Calculated properties

thermal ALD of Rh on Rh(211) from Rh(acac)(cod), then H2O, doses: 10 Pa for 2 s then 100 Pa for 10 s, with 5 s purges, acac: acetylacetonate, cod: 1,5-cyclooctadiene | a mean-field microkinetic model on optB88-vdW//rev-vdW-DF2 (worse than guessing on published processes) (remark: this model missed its lab check; every site acts as a step edge in the model; the precursor already loosens a ligand as it lands; the model has no sink for the precursor's carbon, so any that stays limits growth; no growth of Rh; that may be false, as this functional puts deposition too far uphill) | net Rh atom uptake per ALD cycle at 200 °C 0.050 atoms/nm²